Relaxed structures from a DFT study of S on N's site next to a vacancy of B in BN (F-43m)

They can include metastable forms, forms that only their symmetry keeps from distorting, and reference structures, such as a clean host or a free molecule. Many lattices were held, and may come from another functional. Learned potentials proposed many of the starting structures, and made any amorphous part.

A supercell with the defect (107 B, 107 N and 1 S atoms, charge -2), relaxed in r2SCAN:
215
Lattice="0 10.8294 0 -10.8294 0 0 0 0 10.8294" pbc="T T T"
B -3.625 -0.001 0
B -5.446 1.773 0.039
B -1.811 1.806 0
B -7.22 3.595 0
B -3.61 3.609 0.008
B -5.413 5.408 0
S -7.971 10.078 0.751
N -9.966 0.933 0.907
N -2.706 0.905 0.906
N -8.121 2.711 0.901
N -4.487 2.733 0.912
N -0.915 2.72 0.903
N -9.93 4.515 0.902
N -6.314 4.513 0.906
N -2.701 4.518 0.904
N -8.122 6.313 0.902
N -4.499 6.305 0.903
N -0.907 6.313 0.901
N -9.947 8.102 0.894
N -6.286 8.083 0.907
N -2.705 8.119 0.902
N -4.509 9.928 0.901
N -0.907 9.927 0.902
N -6.224 0.996 1.01
B -5.419 0.043 1.793
B -1.809 0.004 1.805
B -7.177 1.801 1.793
B -3.61 1.813 1.811
B -0.014 1.821 1.799
B -9.017 3.602 1.797
B -5.407 3.61 1.811
B -1.807 3.615 1.805
B -10.827 5.415 1.802
B -7.216 5.41 1.805
B -3.604 5.413 1.805
B -9.02 7.219 1.8
B -5.399 7.206 1.799
B -1.805 7.221 1.802
B -3.617 9.032 1.797
B 0 9.029 1.8
B -9.088 0.086 1.868
B -7.134 8.961 1.868
N -8.127 0.933 2.746
N -4.481 0.91 2.739
N -0.91 0.909 2.713
N -9.931 2.715 2.711
N -6.31 2.738 2.739
N -2.701 2.716 2.715
N -8.121 4.515 2.71
N -4.504 4.519 2.715
N -0.901 4.517 2.709
N -9.926 6.318 2.707
N -6.311 6.31 2.713
N -2.703 6.318 2.709
N -8.114 8.102 2.727
N -4.504 8.118 2.711
N -0.901 8.123 2.707
N -9.947 9.935 2.727
N -6.286 9.922 2.746
N -2.705 9.927 2.71
B -7.216 0.003 3.615
B -3.603 0.008 3.617
B -0.01 0.003 3.62
B -9.018 1.821 3.624
B -5.408 1.812 3.614
B -1.806 1.809 3.613
B -10.828 3.613 3.608
B -7.211 3.616 3.617
B -3.608 3.612 3.614
B -9.022 5.415 3.608
B -5.41 5.413 3.613
B -1.803 5.417 3.609
B -10.826 7.222 3.607
B -7.216 7.209 3.62
B -3.606 7.221 3.608
B -9.02 9.029 3.61
B -5.399 9.031 3.624
B -1.805 9.027 3.608
N -9.933 0.909 4.52
N -6.314 0.906 4.52
N -2.702 0.905 4.522
N -8.123 2.72 4.524
N -4.507 2.713 4.523
N -0.904 2.712 4.514
N -9.929 4.517 4.511
N -6.314 4.518 4.522
N -2.705 4.515 4.515
N -8.121 6.313 4.517
N -4.507 6.316 4.513
N -0.901 6.319 4.51
N -9.926 8.123 4.511
N -6.311 8.116 4.52
N -2.703 8.12 4.511
N -8.122 9.927 4.517
N -4.499 9.926 4.524
N -0.907 9.928 4.517
B -9.024 0.004 5.419
B -5.413 0 5.421
B -1.807 0.002 5.416
B -7.219 1.806 5.421
B -3.612 1.805 5.421
B -0.004 1.809 5.416
B -9.025 3.615 5.416
B -5.415 3.607 5.421
B -1.806 3.611 5.416
B -7.217 5.413 5.416
B -3.609 5.413 5.416
B 0.001 5.417 5.412
B -9.022 7.221 5.415
B -5.41 7.216 5.416
B -1.803 7.22 5.412
B -10.827 9.027 5.415
B -7.216 9.024 5.419
B -3.604 9.024 5.416
N -8.125 0.905 6.316
N -4.512 0.902 6.321
N -0.912 0.905 6.311
N -9.935 2.716 6.31
N -6.318 2.707 6.321
N -2.71 2.709 6.32
N -8.124 4.518 6.311
N -4.511 4.509 6.32
N -0.905 4.515 6.314
N -9.929 6.318 6.312
N -6.314 6.307 6.311
N -2.705 6.314 6.314
N -8.121 8.119 6.314
N -4.504 8.114 6.31
N -0.901 8.12 6.312
N -9.93 9.927 6.314
N -6.314 9.923 6.316
N -2.701 9.925 6.311
B -7.22 -0.001 7.234
B -0.007 0.008 7.213
B -9.031 1.813 7.219
B -5.428 1.792 7.237
B -1.812 1.805 7.222
B -7.228 3.61 7.22
B -3.616 3.604 7.226
B -0.004 3.612 7.217
B -9.025 5.413 7.214
B -5.415 5.408 7.222
B -1.806 5.413 7.218
B -10.828 7.221 7.216
B -7.211 7.212 7.213
B -3.608 7.216 7.217
B -9.017 9.032 7.227
B -5.407 9.018 7.219
B -1.807 9.024 7.214
B -3.61 10.821 7.22
N -9.959 0.91 8.091
N -6.326 0.893 8.126
N -2.711 0.902 8.122
N -8.131 2.733 8.096
N -4.518 2.701 8.128
N -0.913 2.713 8.116
N -9.935 4.519 8.113
N -6.318 4.509 8.122
N -2.71 4.509 8.121
N -8.123 6.305 8.109
N -4.507 6.306 8.116
N -0.904 6.316 8.117
N -9.931 8.118 8.114
N -6.31 8.09 8.091
N -2.701 8.114 8.113
N -8.121 9.928 8.118
N -4.487 9.918 8.096
N -0.915 9.926 8.109
B -9.012 0.043 9.028
B -1.811 0 9.023
B -3.627 1.792 9.037
B -0.004 1.812 9.017
B -9.031 3.61 9.016
B -5.428 3.592 9.038
B -1.812 3.607 9.024
B -7.219 5.408 9.023
B -3.612 5.408 9.024
B -0.004 5.413 9.02
B -9.018 7.206 9.009
B -5.408 7.215 9.017
B -1.806 7.216 9.02
B -7.177 9.036 9.029
B -3.61 9.018 9.016
B -0.014 9.031 9.009
B -7.258 1.773 9.056
B -5.447 10.79 9.056
N -8.23 0.996 9.833
N -6.224 9.819 9.833
N -4.517 0.893 9.936
N -0.91 0.906 9.923
N -9.959 2.738 9.92
N -6.326 2.703 9.936
N -2.711 2.707 9.928
N -8.125 4.513 9.924
N -4.512 4.509 9.928
N -0.912 4.518 9.924
N -9.933 6.31 9.921
N -6.314 6.309 9.923
N -2.702 6.307 9.924
N -8.127 8.083 9.896
N -4.481 8.09 9.92
N -0.91 8.116 9.921
N -9.966 9.922 9.896
N -2.706 9.923 9.924
B -9.088 8.961 10.743
B -0.006 0.004 10.826
B -9.012 1.801 10.786
B -0.007 3.616 10.821
B -9.024 5.41 10.826
B -1.807 5.413 10.827
B -7.216 7.214 10.826
B -3.603 7.212 10.821
B -0.01 7.209 10.826
B -5.419 9.036 10.787
B -1.809 9.024 10.826
